Computed values

crystal, symmetry, case, functional, remark, result
"bare, distorted (100) surface of cubic TaN", -, "In atom (bonded to 3 C, and to N of the surface) of intact adsorbed InMe3, adsorbate coverage of 0.65 per nm²", PBEsol ΔSCF on r2SCAN+rVV10 geometries, "its lab check passed, but had no case like this; the thin slab distorts; the surface is metastable, as it has a lower form; the slab is probably too thin, so it may be 0.4 eV off; its calibration, in a metal, may not carry over; at best metastable, as a reacted form is lower", "core-level In 3d5/2 binding energy (from the Fermi level, calibrated to one measured line) 445.00 eV"
zinc-blende gallium phosphide, "F-43m, No. 216", "Mg substituting for Ga next to H in an interstitial position, charge 0, Cs symmetry, local vibrational mode: the 6th highest of 6, mostly of atoms other than the defect's H and Mg", r²SCAN, the cell may be too small; may lie within the host's longitudinal optical band, "share of the mode's kinetic energy (on a P 2.42 Å from the defect's Mg) 0.17; share of the mode's kinetic energy (on a P 2.39 Å from the defect's Mg, the higher in share of 2 such) 0.16; share of the mode's kinetic energy (on a P 2.39 Å from the defect's Mg, the lower in share of 2 such) 0.15; share of the mode's kinetic energy (on a nearby P) 0.07"
OH-terminated α-cristobalite SiO2(101) with 4.9 single Si-OH groups per nm², -, "band of the torsion of OH bonded to Si (one mode per cell) at the reacting site after the step O-H* + Hf(OEt)4 → O-Hf(OEt)3* + EtOH, in-plane cell area of 1.6 nm²", rev-vdW-DF2, not checked against measurements; the product may have lower forms, "infrared intensity (per cell, field normal to the surface) 26 km/mol"
amorphous In-Zn oxide (In:Zn = 1:3), -, "In atom (bonded to 5 O; 3.69 Å from the defect) (the lower in shift of 2 such) at an O vacancy with one H 3.9 Å away (charge -1; as H on metal; the missing O was bonded to 1 In and 3 Zn; the metals nearest to the vacant site are Zn at 1.5 Å, Zn at 1.7 Å, Zn at 1.8 Å, Zn at 2.6 Å and Zn at 2.9 Å)", r²SCAN, "not checked against measurements; a learned potential made the glass; metals trap two of the electrons, and in HSE06 such forms are almost never as stable as charge +1; without the cell's charged background, about 0.2 eV higher per unit of positive charge; with the core hole its sign may differ", initial-state In 1s binding-energy shift (relative to its element's mean in the defect-free film) -0.32 eV; initial-state In 1s binding-energy shift (relative to the same atom without the defect) 0.11 eV
4H-silicon carbide, -, "S substituting for C next to the C self-interstitial, 4H polytype, charge +1, spin 1/2, on the hexagonal site of C, about C1 symmetry, nucleus: Si with 3 C at 1.80 to 1.85 Å and 1 S at 2.19 Å, 2.31 Å from the atom with the most spin", PBEsol on HSE06 geometries, -, net spin on the atom (in its Voronoi cell) 0.045 electrons
a-InZnO (In:Zn = 5:1), -, "Zn atom (neighbours O at 1.96 and 1.97 Å; H at 1.64 Å; nearest metal Zn at 2.73 Å; 1.47 Å from the defect) at an O vacancy with one H 2.3 Å away (charge -1; as H on metal; the missing O was bonded to 1 In and 2 Zn; the metals nearest to the vacant site are Zn at 1.5 Å, Zn at 1.6 Å, In at 1.8 Å, In at 3.0 Å and In at 3.7 Å)", HSE06 ΔSCF on r2SCAN geometries, "not checked against measurements; a learned potential made the glass; it may ionize in a larger cell; metals trap two of the electrons, and in HSE06 such forms are almost never as stable as charge +1; without the cell's charged background, about 0.2 eV higher per unit of positive charge", core-level Zn 2p binding-energy shift (relative to its element's mean in the defect-free film) 0.06 eV
"substitutional hydrogen on an oxygen site, H_O, in amorphous indium gallium tin oxide (In:Ga:Sn = 4:1:1)", -, -, HSE06 (relaxed in HSE06), "a learned potential made the glass; not checked against measurements; the RPA puts such levels lower in energy; some of its traps are shallow in r2SCAN, and may ionise in a larger cell; leaves out sites that trap nothing; at some sites another trap is over 1 eV lower", "standard deviation over sites of the transition level (+1/-1) 0.27 eV; standard deviation over sites of the transition level (+1/-1, after any downhill hop at each charge) 0.41 eV"
the reactant complex of the gas-phase protolysis Al(CH3)3 + CH3CH2OH → Al(CH3CH2O)(CH3)2 + CH4, -, singlet, ωB97X-D3(BJ), -, entropy at 298 K and 1 bar relative to the separated reactants -160.4 J/(mol K); total Hirshfeld charge on the first reactant's atoms -0.30 e
CH2CHCH2 overlayer on Ir(100), -, in-plane cell area 1.19 nm², optB88-vdW//rev-vdW-DF2, -, "mean formation energy per adsorbate (0.8 per nm², against CH4(g) and H2(g)) 1.27 eV; mean formation energy per adsorbate (1.7 per nm², against CH4(g) and H2(g)) 1.28 eV; mean formation energy per adsorbate (2.5 per nm², against CH4(g) and H2(g)) 1.28 eV; mean formation energy per adsorbate (3.4 per nm², against CH4(g) and H2(g)) 1.29 eV; mean formation energy per adsorbate (4.2 per nm², against CH4(g) and H2(g)) 1.53 eV; mean formation energy per adsorbate (5.0 per nm², against CH4(g) and H2(g)) 1.87 eV"
amorphous Ga-Zn oxide (Ga:Zn = 1:5), -, "Zn atom (with a share of the trapped electrons; neighbours O at 1.99, 2.01 and 2.13 Å; nearest metal Zn at 2.48 Å; 1.72 Å from the defect) at an O vacancy holding one H (charge -1; as H on metal; the missing O was bonded to 4 Zn; nearest metals Zn at 1.6 Å, Zn at 1.7 Å, Zn at 1.7 Å, Zn at 2.2 Å and Zn at 3.5 Å)", r²SCAN, "a learned potential made the glass; metals trap two of the electrons, and in HSE06 such forms are almost never as stable as charge +1", gain of s electrons in the atom's sphere (relative to the same atom without the defect) 0.06
wurtzite gallium nitride, "P6_3mc, No. 186", "In substituting for Ga next to Li substituting for Ga, charge 0, spin 1, about C1 symmetry, nucleus: In with 4 N at 2.09 to 2.12 Å, part of the defect, 3.81 Å from the atom with the most spin", r2SCAN on HSE06 geometries, -, quadrupole coupling eQVzz/h of ¹¹⁵In -70.1 MHz; net spin on the atom (in its Voronoi cell) 0.002 electrons
the gas-phase dissociative electron attachment e⁻ + CoCp(CO)(thf) → CoCp(CO)⁻ + THF, -, thf: tetrahydrofuran, ωB97M-V//ωB97X-D3(BJ), not checked against measurements; a ground state's spin is unsure; spin-contaminated, thermochemical threshold energy at 0 K -0.33 eV
clean GaAs(110), -, "reaction GaCl(g) → GaCl* (adsorption of a growth species), 1.35 nm² cell", HSE06-D3(BJ)//r2SCAN+rVV10, not checked against measurements, adsorption energy (negative if bound) -1.19 eV
Ge interstitial in a-Ru70Ta30, -, "inserted into the largest voids, then relaxed, average over sites", r²SCAN, not checked against measurements; a learned potential made the glass, solution energy (against bulk Ge) -0.48 eV
cadmium-doped GaP (F-43m) with a dopant concentration of 3.9×10²⁰ atoms/cm³ (1.56% of the gallium replaced), -, "neutral dopants arranged periodically, fixed undoped r2SCAN cell, without spin-orbit interaction", LAK on r2SCAN geometries, not checked against measurements, Fermi level below the valence band edge (undoped host with as many holes in jellium) 0.131 eV
a-InZnO (In:Zn = 2:1), -, "O atom (neighbours In at 2.02 Å (which has 4 O), In at 2.08 Å (5 O), In at 2.32 Å (6 O), In at 2.44 Å (6 O); 2.48 Å from the defect) at an O vacancy (charge +2; the missing O was bonded to 3 In; nearest metals In at 2.3 Å, In at 2.3 Å, In at 2.4 Å, Zn at 3.1 Å and In at 3.6 Å)", LAK with a full core hole on r2SCAN geometries, such values missed their lab check; a learned potential made the glass, shift of the onset of the O K-edge absorption (relative to the same atom without the defect) -1.45 eV; shift of the centroid of the O K-edge absorption (relative to the same atom without the defect) -0.38 eV
perovskite BaTiO3 with 1 Bi and 1 Na both substituting for Ba per 8 formula units, -, "minimum-energy configuration among those examined, no residual stress, sp. gr. Cm", r2SCAN+rVV10, not checked against measurements; functionals give different space groups, share of O in the valence band edge 0.99; share of Ti in the conduction band edge 0.95
amorphous In-Ga-Zn oxide (In:Ga:Zn = 2:1:1), -, "O atom (neighbours Ga at 1.84 Å (which has 4 O), Zn at 1.88 Å (4 O), In at 2.23 Å (4 O); 3.18 Å from the defect) at an O vacancy holding one H (charge -1; as H on metal; the missing O was bonded to 2 In and 1 Ga; nearest metals In at 2.0 Å, In at 2.1 Å, Ga at 2.1 Å, Zn at 2.7 Å and Zn at 3.2 Å)", r²SCAN, "not checked against measurements; a learned potential made the glass; it may ionize in a larger cell; metals trap two of the electrons, and in HSE06 such forms are almost never as stable as charge +1; without the cell's charged background, about 0.2 eV higher per unit of positive charge; with the core hole its sign may differ", initial-state O 1s binding-energy shift (relative to its element's mean in the defect-free film) 0.19 eV; initial-state O 1s binding-energy shift (relative to the same atom without the defect) -0.36 eV
"aminated monoclinic HfO2(001), with 3.8 bridging NH2 and 3.8 bridging OH per nm², then modified (added HF: 5.7 per nm²)", -, "recoil ejection of F from the surface, F recoil perpendicular to and away from the surface, site 2.32 Å below the outermost atom, 1 F–Hf surface bond, cell area 1.06 nm², 0 K", r²SCAN, -, length of its F-Hf bond to the surface (before the kick) 2.02 Å; Bader charge of the kicked F (before the kick) -0.76 e; mean Bader charge of the Hf bonded to it (before the kick) 2.68 e
clean (100) surface of tungsten, -, "one impact of a neutral 25 eV He atom, impacting along the normal, in-plane distances 0.93 Å from the uppermost W and 1.44 Å from an W 1.5 Å below the top, at 0 K", r2SCAN molecular dynamics, "one trajectory, not a mean", "kinetic energy of the atoms that stay (at the run's end, after 422 fs) 6.13 eV; gain in potential energy (at the run's end, after 422 fs) 14.10 eV; energy carried off by the damping that stands for the surrounding solid (at the run's end, after 422 fs) 4.99 eV"
N2H4-adsorbed slab of hydroxylated β-Ga2O3(010) with 5.8 terminal OH and 5.8 bridging OH per nm², -, "not dissociated, surface concentration 0.73E14 cm-2", r2SCAN+rVV10, -, net Bader charge on the adsorbate 0.12 e; vacuum level shift on adsorption -0.25 eV
a-InGaO (In:Ga = 2:1), -, "O atom (bonded to 2 In and 1 Ga; 3.29 Å from the defect) at an O vacancy (charge 0; the missing O was bonded to 4 In; nearest metals In at 1.6 Å, In at 2.2 Å, In at 2.2 Å, In at 2.6 Å and In at 3.6 Å)", HSE06 on r2SCAN geometries, such values missed their lab check; a learned potential made the glass, quadrupole coupling C_Q of ¹⁷O 5.65 MHz
argutite (germanium dioxide), -, "N substituting for O next to an O vacancy defect, charge +1, nearly C2v symmetry, local vibrational mode: the only one", PBEsol at r2SCAN's lattice, "its lab check passed, but had no case like this", harmonic wavenumber 922 cm-1
wurtzite AlN, P63mc, "Hf on Al's site next to Si on Al's site, charge +1, spin 1/2, about C1 symmetry, nucleus: Al with 4 N at 1.86 to 1.94 Å, 2.94 Å from the atom with the most spin", HSE, sensitive to the k-mesh; the isotropic part lacks core polarization, principal ²⁷Al hyperfine value (smallest in size) 0.99 MHz; principal ²⁷Al hyperfine value (middle in size) -7.16 MHz; principal ²⁷Al hyperfine value (largest in size) -7.47 MHz